Simulation summary

HSE06 predicts that a missing arsenic atom near the interface of In₀.₅Al₀.₅As coherently grown on In₀.₅Ga₀.₅As(001) (In₀.₅Ga₀.₅As side of interface 1, d = 3.7 Å, NN = 2 Ga + 2 In) (remark: one site in one model; one charge is only metastable; this method missed its lab check) has a (+2/+1) charge transition level above the VBM of In₀.₅Al₀.₅As of -0.36 eV, an E_c − E(+2/+1), In₀.₅Al₀.₅As of 1.69 eV, a (+1/0) charge transition level above the VBM of In₀.₅Ga₀.₅As of 0.78 eV, an E_c − E(+1/0), In₀.₅Ga₀.₅As of -0.27 eV, a (+1/0) charge transition level above the VBM of In₀.₅Al₀.₅As of 1 eV and an E_c − E(+1/0), In₀.₅Al₀.₅As of 0.33 eV.